Calculated properties

[r2SCAN+rVV10] Si₃₂P₄O₇₄ supercell representing PSG with Si/P = 8, reaction Si-O + H2O → Si-OH + H-O of one molecule with one Si-O bond, at one typical 1.6 Å bond of the attacked SiO4 unit, leaving O shared by 2 Si with a bond angle of 161°, molecule adjacent prior to reaction (remark: the glass is a bond-switching model): net Bader charge of the silicon atom under attack = 3.28 e, atoms-in-molecules (AIM) net charge of the leaving oxygen = -1.63 e, atoms-in-molecules (AIM) net charge of the molecule's oxygen = -1.25 e, q_Bader(transferred H) = 0.62 e
[scalar-relativistic LDA] isolated system of one neutral rubidium atom and one neutral tin atom, lowest-energy state found, with respect to the isolated atoms (remark: not checked against measurements): interatomic potential energy U(r) at r = 2.2 Å = 2.203 eV, interatomic potential energy U(r) at r = 2.4 Å = 0.561 eV, interatomic potential energy U(r) at r = 2.6 Å = -0.551 eV, interatomic potential energy U(r) at r = 2.8 Å = -1.161 eV
[HSE06] Cd₂Rb₅Tl₁₁ (space group Amm2), r²SCAN meta-GGA geometry, axes labelled b, c, a from longest to shortest (remark: it may really have a gap in this method): ⟨v_F⟩ = 7.51 ×10⁵ m/s
[r2SCAN] amorphous InGaZnO4 (cooled at 270 K/ps), O atom (bonded to 1 In, 1 Ga and 2 Zn; 3.03 Å from the defect) at an O vacancy (charge +2; the missing O was bonded to 1 In and 3 Zn; nearest metals Zn at 1.9 Å, Zn at 2.1 Å, In at 2.6 Å, Zn at 2.9 Å and Ga at 3.3 Å) (remark: such values missed their lab check; a learned potential made the glass; includes a lasting rearrangement of the glass): electric quadrupole coupling constant C_Q of the O-17 nucleus = -2.73 MHz, η_Q = 0.76
[LAK on r2SCAN geometries] amorphous indium gallium oxide with an atomic In:Ga ratio of 1:5, 108 O atoms, quenched sample no. 2, free of defects (remark: such values missed their lab check; a learned potential made the glass): avg. ¹⁷O QCC magnitude (C_Q, all sites) = 4.53 MHz, mean absolute ¹⁷O C_Q of the 91 OM3 sites (M = metal) = 4.88 MHz, mean absolute ¹⁷O C_Q of the 17 OM4 sites (M = metal) = 2.66 MHz
[r2SCAN] amorphous indium gallium oxide with an atomic In:Ga ratio of 3:1, O atom (bonded to 3 In; 2.85 Å from the defect) at interstitial H (charge -1; as H on metal; nearest metals In at 1.8 Å, In at 2.0 Å, Ga at 2.8 Å, In at 3.0 Å and Ga at 3.1 Å) (remark: not checked against measurements; a learned potential made the glass; usually not the lowest form at this charge; without the cell's charged background, about 0.2 eV higher per unit of positive charge; with the core hole its sign may differ): initial-state O 1s core-level shift (CLS) from the mean O binding energy in the defect-free film = -0.15 eV, initial-state oxygen 1s core-electron binding energy minus that of the same atom without the defect = -0.13 eV
[r2SCAN+rVV10 in VASP] BMe3 adsorbed on amorphous HfO2 with 6.7 OH per nm², coverage 0.84 per nm², intact (remark: not checked against measurements; one small patch, and a learned potential made the glass): electronic adsorption energy ΔE_ads, exothermic negative = -0.79 eV
[optB88-vdW//rev-vdW-DF2] the reaction CH3CH(CH3)NCCH2* → CH3C(CH3)NCCH2* + H* on Si-terminated CoSi2(111) (remark: the same calculation in rev-vdW-DF2 missed its lab check): activation energy (E_a) relative to the adsorbed reactant state = 1.21 eV, saddle-point energy with respect to the gaseous reactant = -1.19 eV
[r2SCAN] InP (space group F-43m) doped with 3.1×10²⁰ cm⁻³ Be occupying 1.56% of the In sublattice, periodically arranged neutral impurities, cell dimensions from r2SCAN+rVV10 for the undoped crystal, no spin-orbit interaction (remark: the same calculation in HSE06 missed its lab check): calculated Δ(E_C − E_V) on doping for the host-like band edges = 0.004 eV
[HSE06 ΔSCF on r2SCAN geometries] amorphous In-Ga-Zn oxide (In:Ga:Zn = 2:1:1), O atom (neighbours Ga at 1.83 Å (which has 4 O), In at 2.19 Å (5 O), In at 2.21 Å (6 O), In at 2.58 Å (6 O)), defect-free, quenched sample 5 (remark: not checked against measurements; a learned potential made the glass): O 1s chemical shift in binding energy, referenced to the average of all O sites in the defect-free film = -0.05 eV
[r2SCAN+rVV10] Al₂O₃ (amorphous), reaction Al-O + H2 → Al-H + H-O of one molecule with one Al-O bond, at one 1.83 Å bond picked for a low transition state and for a low product, with the attacked Al bonded to 5 O, and the leaving O to 3 Al at angles of 118° and 148° to the bond, with the molecule beside it, before it reacts (remark: a learned potential made the glass; other bonds change too): r(Al_attacked–O_leaving) = 3.07 angstrom, internuclear distance r between the target aluminum and the molecule's hydrogen atom that attacks it = 2.17 angstrom, H–H separation between the attacking and transferring atoms of the molecule = 0.76 angstrom, separation between the departing oxygen and the hydrogen being transferred = 2.32 angstrom
[a collision-limit estimate on r2SCAN-D4//PBE0-D3(BJ)] gas-phase reaction W(nPr)Cl5 → WCl5 + nPr (remark: not checked against measurements; spin-orbit coupling is treated only roughly; at the collision or kT/h limit): log10 k_∞ (s⁻¹), upper bound, 400 °C = 13.1
[r2SCAN] t-ZrO₂:Ga (P42/nmc) with 6.25% Ga on the cation sublattice and 1.56% charge-compensating V_O on the O sublattice, zero external stress, random alloy modelled by one Zr₃₀Ga₂O₆₃ SQS (remark: not checked against measurements): smallest pseudocubic lattice constant = 5.081 angstrom, intermediate pseudocubic lattice parameter = 5.081 angstrom, longest edge of the pseudocubic cell = 5.216 angstrom
[r2SCAN+rVV10] adsorbate-free anatase TiO₂(101), etch step *TiBr2 + HBr(g) → *TiBr2-Br + H (on 1 O) (HBr splitting its H-Br bond; once the site has reacted with 2 HBr), computational cell spanning 1.16 nm² in the surface plane (remark: the reference surface relaxed to a lower form; the saddle covers only a later part of the step; the site starts with other ligands than the equation's): out-of-plane dipole change per cell at the transition state (relative to the surface before reaction, positive outwards) = 0.04 e Å
[binary-encounter-Bethe (BEB) theory on Hartree-Fock orbitals with an ωB97M-V threshold] gaseous SiHFI, name: fluoroiodosilyl radical (remark: not checked against measurements): σ_max (total electron-impact ionization) = 9.12 Å², electron energy E_max at peak ionization cross section = 63 eV
[r2SCAN+rVV10] carbon-doped oxide (SiCOH) with two CH3 for every three Si (amorphous Si₂₇C₁₈O₄₅H₅₄ model), reaction Si-CH3 + H2S → Si-SH + CH4 of one molecule with one Si-CH3 bond, precursor complex at one representative site, r(Si–C) = 1.83 Å, first shell of attacked Si: 3 O + 1 C, of leaving C: 3 H + 1 Si, at 109°, 110° and 113° from the C–Si bond (remark: the glass is a bond-switching model): net Bader charge of the silicon atom under attack = 3.15 e, atoms-in-molecules (AIM) net charge of the leaving carbon = -0.74 e, atoms-in-molecules (AIM) net charge of the molecule's sulfur = 0.02 e, q_Bader(transferred H) = 0.00 e
[detailed balance with unit sticking on r2SCAN+rVV10//rev-vdW-DF2] CH₃CH₂CH₃(ads) on nitrogen-terminated ε-TaN(10-11) (remark: the same calculation in rev-vdW-DF2 missed its lab check on binding energies): log10(k_d/s⁻¹) for desorption at 200 °C = 7.8, log10(k_d/s⁻¹) for desorption at 300 °C = 9.2, log10(k_d/s⁻¹) for desorption at 400 °C = 10.1
[LAK on r2SCAN geometries] amorphous phase of In-Ga-Zn-O with 3:1:1 cation stoichiometry, In atom (bonded to 6 O at 2.11 to 2.24 Å), quenched sample no. 1, free of defects (remark: such values missed their lab check, which had only other elements; a learned potential made the glass): nuclear quadrupole interaction constant C_Q(¹¹⁵In) = 116 MHz
[DD-r2SCAN] 2H-AlN, Zn incorporated on the Al sublattice, total spin moment of 1 μB in the 0 charge state and 0 μB in the -1 charge state (remark: such values missed their lab check): vertical emission energy for radiative capture of an electron by the defect in charge state 0 = 4.37 eV, optical ionization energy (vertical) for electron detrapping from charge -1 = 5.94 eV, vertical PL energy, valence band hole captured by the defect at q = -1 = 0.71 eV, Franck-Condon photoionization energy for hole release from charge 0 = 2.28 eV
[r2SCAN+rVV10] N2H4 adsorbed on hydroxylated hexagonal La2O3(0001), with 10.0 OH per nm², coverage 0.83 per nm², intact (remark: distant slab atoms move, so it may depend on the cell's size; one of several forms of this termination; the surface is metastable, as it has a lower form; a bond of the surface opens): surface distortion energy = 0.31 eV, deformation energy of the adsorbate = 0.02 eV, adsorbate-slab interaction energy, excluding deformation energies = -1.34 eV, E_ads,nl (nonlocal dispersion part of the adsorption energy) = -0.22 eV, ΔE_ZPE on adsorption = 0.08 eV, top harmonic vibrational wavenumber of the adsorbate = 3504 cm-1
[CCSD(T)//ωB97X-D3(BJ)] gas-phase dissociative ionization e⁻ + GeH2Me → GeH2⁺ (as loosely held pieces) + CH3 + 2 e⁻ (remark: not checked against measurements): thermochemical onset at 0 K = 11.03 eV
[r2SCAN+rVV10] bare Si(001)-2×1, band of the bend of SiH bonded to two Cl and Ge (the lower in wavenumber of 2 such; one mode per cell) at the reacting site after the step SiH2Cl2(g) → SiHCl2* + H* (at neighbouring atoms of two dimers in one row (bare Ge and bare Ge)), cell covering 2.4 square nanometres (remark: not checked against measurements; this method's intensities are noisy on Si and Ge, and weak ones by twofold or more; the product may have lower forms): infrared band strength per cell for out-of-plane polarisation = 63 km/mol
[scalar-relativistic Hartree-Fock] an isolated pair of neutral Ca and Ge atoms, lowest electronic state found, head-on collision, by centre-of-mass energy (remark: not checked against measurements): closest-approach distance at 1000 eV = 0.526 angstrom, closest-approach distance at 3000 eV = 0.3577 angstrom
[LDA] halite-structured Al₀.₇₅Sc₀.₂₅N with a cation-site Zn occupancy of 18.8% and compensating nitrogen vacancies making up 6.25% of the N sublattice, zero external stress, random alloy modelled by one Al₂₇Sc₁₂Zn₉N₄₅ SQS (remark: the same calculation in r2SCAN+rVV10 missed its lab check): energy above the wurtzite phase = 12.6 meV per formula unit